Computed values

formula  space group  case  functional  remark  result  observed
CrTi₂V₂S₆  #148  -  r²SCAN  -  net moment 0.55 μB per atom  -
MnV2F6  P42/mnm  -  r2SCAN+U  -  net moment 0.11 μB per atom  -
Ca₂CuO₃ (dicalcium cuprate)  #71  -  r2SCAN+U  -  shear modulus 71 GPa; Young's modulus 179 GPa  -
BaHfAg₄  #51  -  r²SCAN  -  energy of formation -0.15 eV per atom  -
TbSb₂ (terbium diantimonide)  #129  -  r2SCAN+rVV10  -  volume 27.3 Å³ per atom  -
NbCuSiSb  #63  -  r2SCAN+rVV10  -  density 7.70 g/cm³; energy above competing phases 71 meV/atom; cohesive energy 4.96 eV/atom; states at Fermi level 0.21 per eV per atom  -
reidite (ZrSiO4)  I41/a  -  HSE06  -  calculated band gap 5.98 eV  ZrSiO4 (body-centred tetragonal, I41/amd): band gap = 6.5 eV (approximate experimental value)
Zn₂Sb₂O₇  #227  without spin polarization  r²SCAN  -  volume 11.6 Å³ per atom  -
HfNb₃Fe₄Al₁₆  #123  -  r²SCAN  the magnetic order is undecided  largest atomic moment 2.43 μB; magnetisation 0.28 T; size of the spin polarisation at Fermi level 45 %; lead of parallel spins over the best other order -1 meV per magnetic atom  -
Ca₂FeSbO₆  #14  -  G₀W₀@r2SCAN  -  least direct gap within one spin by G0W0 from r2SCAN 3.47 eV; splitting of the conduction edge between the spins by G0W0 from r2SCAN 0.00 eV; band gap by G0W0 from r2SCAN 3.47 eV; splitting of the valence edge between the spins by G0W0 from r2SCAN 0.00 eV  -
K2NiO3  C2/c  -  r²SCAN  -  volume 14.8 Å³ per atom  -
(111)-oriented PaNiSn surface  #216  -  r²SCAN  -  surface energy 1.64 J/m²  -
ThFeC₂  #9  -  r²SCAN  -  net moment 0.00 μB per atom  -
AgMn₂AlTe₄  #82  -  r2SCAN+rVV10  -  volume 30.5 Å³ per atom  -
Sr3Y2Sb4  C2/c  -  r²SCAN  -  energy of formation -1.32 eV per atom  -
Li2MgTiCu2Ga2  P-4m2  -  PBEsol  -  density 5.42 g/cm³; energy above competing phases 54 meV/atom; states at Fermi level 0.22 per eV per atom  -
Ba2TiVO6  I41/amd  -  r²SCAN  -  largest atomic moment 0.81 μB; magnetisation 0.09 T; lead of parallel spins over the best other order 2 meV per magnetic atom  -
Nb₄Mo₂AlBi  #47  -  r²SCAN  -  energy of formation -0.09 eV per atom  -
LaTiAg₆  #6  -  r²SCAN  -  net moment 0.00 μB per atom  -
TiNb2O4  Amm2  -  r2SCAN+U  -  net moment 0.00 μB per atom  -
(331)-oriented InGa₇As₈ surface  #216  -  r²SCAN  may be polar  surface energy 0.87 J/m²  -
FeF₃ (iron(III) fluoride)  #136  -  r2SCAN+U  -  calculated band gap 4.02 eV  -
(110)-oriented full-Heusler Pd₂TiSn surface  -  -  PBEsol  -  surface energy 1.43 J/m²  -
Ta2TcC2  P4/nmm  -  r²SCAN  -  net moment 0.00 μB per atom  -